Computed values

Calculations on a neutral Ta vacancy in Ba3SrTa2O9 (P63/m) (30-atom cell) with PBEsol+SOC yield a maximum on-site orbital magnetic moment (absolute value) of 0.001 μ_B.
With vdW-DF-cx+SOC, we obtain for aluminum-site mercury in CsCl-type FeAl (25% Hg substitution) a maximum on-site orbital magnetic moment (absolute value) of 0.046 μ_B.
Calculations on NiAlS2 (I-42d) with r2SCAN+SOC yield a maximum on-site orbital magnetic moment (absolute value) of 0.113 μ_B.
With PBEsol+SOC, we obtain for lanthanum-site cerium in LaIrH6 (R-3m) (1 out of 4) a maximum on-site orbital magnetic moment (absolute value) of 0.639 μ_B.